Calculated properties

r²SCAN predicts that Ta$_{3}$NbMo$_{2}$ [No. 123] has an energy of formation of -0.13 eV per atom. r²SCAN gives NiRuIr [No. 40] an energy of formation of 0.03 eV per atom. r²SCAN+U gives CdNpVO$_{6}$ [No. 15] an energy of formation of -2.45 eV per atom. r²SCAN gives Pu3Au4Al2 [C2/m] an energy of formation of -0.67 eV per atom. r²SCAN+rVV10 gives RhAuBi$_{4}$ [No. 123] an energy of formation of -0.09 eV per atom. r²SCAN gives Zr$_{3}$IrGa$_{3}$Ge$_{2}$ [No. 189] an energy of formation of -0.67 eV per atom. r²SCAN gives Mg$_{6}$RhAg$_{2}$ [No. 164] an energy of formation of -0.19 eV per atom. r²SCAN+rVV10 gives Na$_{8}$As$_{2}$Se [No. 12] an energy of formation of -0.71 eV per atom. r²SCAN predicts that CsRb$_{2}$AlF$_{6}$ [No. 166] has an energy of formation of -3.39 eV per atom. r²SCAN predicts that Tl2Ba3UO9 [P-3m1] has an energy of formation of -2.45 eV per atom. r²SCAN gives Zr$_{2}$B [No. 12] an energy of formation of -0.44 eV per atom. r²SCAN gives Ni2RhZnC [P4/mmm] an energy of formation of -0.07 eV per atom.